Simulation summary

## In2Ga4P3As3 [P3m1], Sn-for-In substitution (Sn_{In}) (next to 4 As), substituted fraction x = 1/6
PET-OMat-S (machine-learned potential) results
energy of substitution: 0.4 eV

## AlN (aluminum nitride), two-dimensional structure
GGA-PBE results
lattice constant a: 3.126 Å
z_max − z_min of the atomic positions: 0.000 Å